Compound, Symmetry, Case, Method, Remark, Result
ligand exchange between HfF₄ and SiH₃N(CH₃)₂ to give Hf(N(CH₃)₂)F₃ and SiH₃F in the gas phase, -, -, ωB97M-V//ωB97X-D3(BJ), not checked against measurements, enthalpy change from reactants to products at 298 K 25.4 kJ/mol; reaction Gibbs energy Δ_rG at 100 °C and 1 bar 23.5 kJ/mol; reaction Gibbs energy Δ_rG at 200 °C and 1 bar 23.7 kJ/mol; reaction Gibbs energy Δ_rG at 300 °C and 1 bar 24.0 kJ/mol; reaction Gibbs energy Δ_rG at 400 °C and 1 bar 24.4 kJ/mol
the reaction SiCH3* + H* → CH4* + Si* on Si-terminated TiSi(210) (axes b < c < a), -, -, harmonic transition-state theory on rev-vdW-DF2, "this method missed its lab check on barriers; a lower path, on which other bonds change too, may exist", "lg(k_f/s⁻¹) at 200 °C, site-normalised, unit coverages -7.7; lg(k_f/s⁻¹) at 300 °C, site-normalised, unit coverages -3.8; lg(k_f/s⁻¹) at 400 °C, site-normalised, unit coverages -1.1; lg(k_rev/s⁻¹) at 300 °C, site-normalised, unit coverages -5.9"
isolated neutral Cd–Ta atom pair, -, "lowest potential curve found, separated-atom asymptote set to zero", scalar-relativistic LDA, "not checked against measurements; lacks spin-orbit coupling, which matters here", interaction energy at a separation of 1.8 Å 8.245 eV; interaction energy at a separation of 2 Å 3.181 eV; interaction energy at a separation of 2.2 Å 0.851 eV; interaction energy at a separation of 2.4 Å -0.239 eV; interaction energy at a separation of 2.6 Å -0.670 eV; interaction energy at a separation of 2.8 Å -0.769 eV
AlF₃ (amorphous), -, "reaction Al* + F* + HCl(g) → AlCl* + HF(g) at a top Al atom (originally bonded to 5 F), periodic surface cell, 1.39 nm² in area", HSE06-D3(BJ)//r2SCAN+rVV10, not checked against measurements; one site of one small amorphous model, reaction energy of the ligand uptake step 0.23 eV
the gas-phase dissociative electron attachment e⁻ + Al(iBu)Cl2 → AlCl2 + iBu⁻, -, -, PBE0-D3(BJ)//ωB97X-D3(BJ), not checked against measurements, 0 K thermochemical limit for the reaction 3.34 eV
"aqueous conversion of [RuO2(H2O)4]²⁺ (octahedral, triplet) to [RuO(OH)2(H2O)3]²⁺ (octahedral, singlet)", -, H₂O(l) used to balance the equation, r2SCAN-D4/SMD//B3LYP-D4 with no outer waters, not checked against measurements, standard Gibbs free energy change at 25 °C 9.0 kJ/mol
"Ge(100)-(2×1), with one OH and one H on each dimer, and every OH on the same side of the row", -, "band of the skeletal bend at N bonded to two C and Hf (mixed with the skeletal bend at Hf bonded to three N and O; rock of CH3 bonded to C; 2 modes per cell) at the reacting site after the step O-H* + Hf(NEtMe)4 → O-Hf(NEtMe)3* + HNEtMe, 1.3 nm² cell", rev-vdW-DF2, not checked against measurements; the product may have lower forms, out-of-plane IR intensity per cell 3.3 km/mol
amorphous InGaZnO4 (cooled at 3 K/ps), -, "In atom (bonded to 5 O at 2.07 to 2.35 Å), defect-free, quenched sample 5", LAK on r2SCAN geometries, "such values missed their lab check, which had only other elements; a learned potential made the glass", indium-115 quadrupolar coupling C_Q 183 MHz
isolated neutral Ca–Tl atom pair, -, "lowest state found, positive when the dipole vector (− to +) points toward Tl", scalar-relativistic r2SCAN, -, dipole moment μ at an interatomic distance of 0.7 Å -2.85 D; dipole moment μ at an interatomic distance of 0.8 Å -2.25 D; dipole moment μ at an interatomic distance of 0.9 Å -3.52 D; dipole moment μ at an interatomic distance of 1 Å -4.43 D; dipole moment μ at an interatomic distance of 1.1 Å -5.45 D; dipole moment μ at an interatomic distance of 1.2 Å -6.39 D
"bare Cu(110) following fluorine adsorption, 2.8 × 10¹⁴ cm⁻² F added", -, "removal of one surface atom as Cu(g), periodic surface cell, 0.72 nm² in area", r2SCAN+rVV10, not checked against measurements; an upper bound, "energy of removal at the most favourable site found, using surface ligands where any are needed 4.63 eV"
an isolated pair of neutral W and Au atoms, -, "lowest electronic state found, the interaction energy over the bare nuclei's repulsion", scalar-relativistic r2SCAN, "not checked against measurements; lacks spin-orbit coupling, which matters here", screening function Φ(R = 1.8 Å) 0.000122; screening function Φ(R = 2 Å) 5.45e-06; screening function Φ(R = 2.2 Å) -5.07e-05; screening function Φ(R = 2.4 Å) -7.41e-05
gas-phase dissociative ionization e⁻ + SiH3(nBu) → SiH2(nBu)⁺ + H + 2 e⁻, -, -, r2SCAN-D4//ωB97X-D3(BJ), not checked against measurements, 0 K thermochemical limit for the reaction 10.48 eV
amorphous InGaZnO_x (In/Ga/Zn molar ratio 2/1/2), -, "In atom (bonded to 6 O; to 5 O without the defect; 3.87 Å from the defect) at interstitial H (charge -1; as H on metal; nearest metals Zn at 1.6 Å, In at 2.1 Å, Zn at 2.5 Å, Ga at 2.5 Å and Zn at 3.2 Å)", r2SCAN, "such values missed their lab check, which had only other elements; a learned potential made the glass; usually not the lowest form at this charge; includes a lasting rearrangement of the glass", indium-115 quadrupolar coupling C_Q 163 MHz; quadrupolar asymmetry parameter η_Q 0.66
β-trisilicon tetranitride, "P6₃/m, No. 176", "Fe interstitial defect, spin state with total moment 2 μB for defect charge -2 and 1 μB for defect charge -3", DD-r2SCAN, the same atoms are lower as another defect; may be a broken-symmetry spin state; such values missed their lab check, "relaxation energy in charge state -2, from the equilibrium geometry of charge state -3 0.91 eV; Huang–Rhys factor on the q = -2 potential energy surface, starting from the q = -3 structure 24; ħω_eff, charge state q = -2, along the -2/-3 configuration coordinate 31 meV; relaxation energy in charge state -3, from the equilibrium geometry of charge state -2 0.82 eV; Huang–Rhys factor on the q = -3 potential energy surface, starting from the q = -2 structure 21; ħω_eff, charge state q = -3, along the -2/-3 configuration coordinate 32 meV"
"OH-terminated α-cristobalite SiO₂(101), 4.9 single SiOH/nm²", -, "reaction O-AlMe2* + H2O + H2O → O-AlMe(OH)* + CH4 + H2O (co-reactant's ligand exchange; following O-H* + AlMe3 → O-AlMe2* + CH4; the grafted Al is bonded to one O and one OH of the surface), slab model with a 1.63 nm² lateral cell", HSE06-D3(BJ)//r2SCAN+rVV10, r2SCAN+rVV10 missed its lab check on barriers; other bonds change too, E_a (relative to the adsorbed state) 0.61 eV
"aqueous cleavage of the Si-O bond of Si(OH)-O at a corner of the cube Si8O12, whose other corners bear H (a cluster model of SiO2) by HF2⁻", -, "associative pathway, 3 additional explicit waters, etchant concentration 1 mol/L", PBE0-D3(BJ)/SMD//B3LYP-D4, this method missed its lab check, "effective activation Gibbs energy at 25 °C (maximum rise above the lowest preceding minimum, reactants included) 60.0 kJ/mol; decadic logarithm of the Eyring–Polanyi rate per bond in s⁻¹ at 25 °C with etchant at 1 mol dm⁻³ 2.3"
tetragonal perovskite barium titanium oxide, -, In-for-Ba substitution, r2SCAN, the perfect host is probably unstable at 0 K, Bader charge of the In atom in charge state +1 1.94 e; Bader charge of the In atom in charge state 0 1.40 e; Bader charge of the In atom in charge state -1 0.84 e
reaction Ir(C2H4)(Cp)* → Ir(C2H4)* + (Cp)* on Si-terminated IrSi(011) (axes b < a < c), -, -, harmonic transition-state theory on optB88-vdW//rev-vdW-DF2, the same calculation in rev-vdW-DF2 missed its lab check on barriers, "log10(k_f/s⁻¹) at 200 °C 10.5; log10(k_f/s⁻¹) at 300 °C 10.9; log10(k_f/s⁻¹) at 400 °C 11.2; lg(k_rev/s⁻¹) at 300 °C, site-normalised, unit coverages 9.3"
α-aluminium oxide, -, "defect pair of a Ge-for-Al substitution and a vacant O site, ground-state structure at each charge state q", DD-r2SCAN, not checked against measurements, relaxation volume in charge state 0 5.3 Å3
amorphous InGaZnO_x (In/Ga/Zn molar ratio 1/3/6), -, "O atom (bonded to 1 Ga and 2 Zn at 1.79 to 1.95 Å), quenched sample no. 2, free of defects", r2SCAN with semicore states, "such values missed their lab check; a learned potential made the glass; the sign means little, as η is near 1", oxygen-17 quadrupolar coupling C_Q 4.12 MHz
Al(C₂H₅)₂* + ScI₃* -> Al(C₂H₅)₂I* + ScI₂* on Al/Sc-terminated Al₃Sc (111), -, -, optB88-vdW//rev-vdW-DF2, this method puts whole depositions too far uphill; an adsorbate has partly split, ΔE of reaction with adsorbates at infinite separation 0.72 eV
the gas-phase ion-pair formation e⁻ + MgH2 → MgH⁺ + H⁻ + e⁻, -, -, CCSD(T)//ωB97X-D3(BJ), not checked against measurements, 0 K thermochemical limit for the reaction 9.19 eV
electron-induced loss of a singly charged chlorine cation from gas-phase BCl(PH₃) leaving neutral B(PH₃) and 2 free electrons, -, -, CCSD(T)//ωB97X-D3(BJ), not checked against measurements; a ground state's spin is unsure; the neutral has a lower form, 0 K thermochemical limit for the reaction 17.73 eV
diamond cubic elemental silicon, "Fd-3m, No. 227", "Sr substitutional, under the most favourable growth conditions for the dopant, Δμ_Sr = -1.24 eV and Δμ_Si = 0 eV relative to the elemental phases", r2SCAN with HSE06 band edges, not converged with the cell's size; not checked against measurements, formation energy in the +2 charge state with the Fermi level at the valence band maximum 3.97 eV; formation energy in the +1 charge state with the Fermi level at the valence band maximum 4.01 eV; formation energy in the 0 charge state with the Fermi level at the valence band maximum 4.59 eV; formation energy in the -1 charge state with the Fermi level at the valence band maximum 5.40 eV; formation energy in the -2 charge state with the Fermi level at the valence band maximum 6.60 eV; formation energy ΔE_f with the Fermi level at the center of the bandgap 4.58 eV
ruthenium metal, "P6₃/mmc, No. 194", "bound vacancy–bromine pair, equilibrated vacancies, P_Br₂ = 1 bar, provided no compound phase forms", RPBE on rescaled r2SCAN geometries, not checked against measurements, log10 of the bromine solubility (atoms per host atom) at 100 °C -59.8; log10 of the bromine solubility (atoms per host atom) at 400 °C -34.8; log10 of the bromine solubility (atoms per host atom) at 800 °C -23.1
amorphous In-Ga-Zn oxide (In:Ga:Zn = 3:2:1), -, "Ga atom (bonded to 4 O; 3.82 Å from the defect) at interstitial H (charge -1; as a hydroxyl; nearest metals Zn at 2.3 Å, In at 2.5 Å, Ga at 2.6 Å, In at 2.8 Å and In at 3.4 Å)", r2SCAN, "such values missed their lab check; a learned potential made the glass; it may ionize in a larger cell; metals trap two of the electrons, and in HSE06 such forms are almost never as stable as charge +1", nuclear quadrupole coupling constant C_Q of ⁷¹Ga 28.9 MHz; quadrupolar asymmetry parameter η_Q 0.24
isolated neutral Mn–Au atom pair, -, "energy: CM frame, scattering: classical, potential: repulsive part, state: lowest found", scalar-relativistic CCSD(T), not checked against measurements, momentum transfer cross-section σ_mt at a collision energy of 100 eV 4.46 Å²
tungsten silicide, "I4/mmm, No. 139", "vacancy-mediated migration of Mg, on the Si sublattice, in a pair with one Si vacancy", PBEsol on r2SCAN geometries, the same calculation in r2SCAN missed its lab check; may not be converged with the cell's size, activation energy for diffusion with a frozen-in vacancy concentration 0.88 eV
electron-attachment-induced fragmentation of vapor-phase CHClBr₂ into CHClBr⁻ and neutral Br, -, -, CCSD(T)//ωB97X-D3(BJ), not checked against measurements, 0 K thermochemical limit for the reaction 0.94 eV
HNMe2 adsorbed on bare InP(110), -, "non-dissociative adsorption, θ = 0.68 nm⁻²", r2SCAN+rVV10, -, "E_def(surface) 0.13 eV; ΔE_def of the adsorbate 0.03 eV; interaction energy (E_int) of the distorted fragments, adsorbate and surface -1.61 eV; E_ads,nl (nonlocal dispersion part of the adsorption energy) -0.26 eV"
amorphous InGaZnO_x (In/Ga/Zn molar ratio 3/1/2), -, "O atom (bonded to 3 In and 1 Zn; 3.14 Å from the defect) at an O vacancy (charge +2; the missing O was bonded to 2 In and 1 Ga; nearest metals Ga at 2.4 Å, In at 2.6 Å, Ga at 3.2 Å, In at 3.3 Å and Zn at 3.4 Å)", LAK on r2SCAN geometries, "such values missed their lab check; a learned potential made the glass; the sign means little, as η is near 1", oxygen-17 quadrupolar coupling C_Q 2.68 MHz
gas-phase reaction GaCl2(hmds) → GaCl2 + hmds, -, hmds: bis(trimethylsilyl)amido, a collision-limit estimate on r2SCAN-D4//PBE0-D3(BJ), not checked against measurements, upper-limit estimate of log10(k_∞ / s⁻¹) at T = 200 °C -18.7; upper-limit estimate of log10(k_∞ / s⁻¹) at T = 300 °C -11.8; upper-limit estimate of log10(k_∞ / s⁻¹) at T = 400 °C -7.0